DFT results

PBEsol run on PbCl2-type CaF2(001) surface, 10.4 Å thin film finished: electron affinity χ = 1.2 eV
PBEsol run on InAu2Sc, (110)-oriented film, approximately 7 Å thick, with Pd on the outermost Au sites (remark: doubtful) finished: electronic density of states near the Fermi level (within about 0.2 eV) = 0.551 states/eV per atom
LDA run on Si (C2/m) finished: calculated direct band gap = 0.470 eV; vs expt.: Si (Fd-3m): smallest direct gap 3.4 eV (300 K)
PET-MAD-S 1.6 (machine-learned potential) run on Al2Hf5C3 (R-3m) finished: elastic tensor component C44 = 121.9 GPa
PET-OMAD-S (machine-learned potential) run on orthorhombic RuB2(100) surface, 7.1 Å thin film finished: surface formation energy = 2.8 J/m^2
r2SCAN run on Mo2TiSiC4 (P3m1), neutral carbon monovacancy (site 6 of 8), 48-atom cell, chemical potentials of the pure elements finished: energy of formation = 0.6 eV
PET-OMAD-S (machine-learned potential) run on InMo3Te3 (P6_3/m) finished: lowest Γ-point phonon frequency excluding acoustic modes (imaginary reported as negative) = 36.34 cm^-1
HSEsol run on Sr2FeO3Cl (P4/nmm), (100) surface, 3.9 Å film (remark: not the ground state; doubtful: differences from other cells or methods may come from unequal k-meshes, smearings or other settings) finished: largest atomic spin magnetic moment = 3.731 μB